At the GGA-PBEsol level, a neutral Se monovacancy (site 5 of 5) in MgZn$_6$Se$_5$Te$_2$ (space group R3m) (42-atom cell, chemical potentials of the pure elements) shows a ΔE$_f$ of 3.62 eV.

According to HSE, a neutral lithium interstitial defect (Li_{i}) in SnCaN2 (space group R-3m, rhombohedral) (28-atom supercell, referenced to the pure elements) (remark: doubtful: it includes the strain energy of another functional's geometry) has a ΔE$_f$ of 3.74 eV.

At the r²SCAN level, a neutral Zn monovacancy in LaScZn$_4$ (space group F$\bar{4}$3m) (24-atom cell, chemical potentials of the pure elements) shows a ΔE$_f$ of 1.42 eV.

According to r²SCAN, neutral N in an interstitial position in MgRhSi$_2$ (space group Cmcm) (32-atom cell, chemical potentials of the pure elements) has a ΔE$_f$ of -0.44 eV.

According to HSE, neutral antisite La on the Os sublattice in LaOs$_2$B$_2$ (space group Fddd) (30-atom cell, chemical potentials of the pure elements) (remark: doubtful: it includes the strain energy of another functional's geometry) has a ΔE$_f$ of 1.67 eV.

According to MACE-MPA-0 (machine-learned potential), neutral H in an interstitial position in ScInGaN$_3$ (space group C2/m) (24-atom cell, chemical potentials of the pure elements) has a ΔE$_f$ of 0.85 eV.

At the GGA-PBEsol level, a neutral N monovacancy in TaNbN$_2$ (space group P$\bar{3}$m1) (36-atom cell, chemical potentials of the pure elements) shows a ΔE$_f$ of 4.00 eV.

At the GGA-PBEsol level, a neutral native Ra interstitial in RaCoTeO$_6$ (space group P312) (27-atom cell, chemical potentials of the pure elements) shows a ΔE$_f$ of -2.20 eV.

According to HSE, a neutral Al-on-Au antisite in Ti3AuAl2 (space group P4/mmm) (24-atom cell, from the pure elements) (remark: doubtful: it includes the strain energy of another functional's geometry) has a ΔE$_f$ of -0.33 eV.

According to GGA-PBEsol, a neutral Se monovacancy in Sr$_3$SeTe$_2$ (space group P$\bar{3}$m1) (24-atom cell, chemical potentials of the pure elements) has a ΔE$_f$ of 4.58 eV.

According to PET-OMat-S (machine-learned potential), a neutral N monovacancy in dicobalt nitride (Co$_2$N) (space group Pbcn) (supercell of 24 atoms, under nitrogen-rich conditions) has a ΔE$_f$ of 0.72 eV.

At the optB88-vdW level, a neutral C vacancy in Sn2Si5C (space group Pm) (32-atom cell, from the pure elements) (remark: doubtful: it includes the strain energy of another functional's geometry) shows a ΔE$_f$ of -4.15 eV.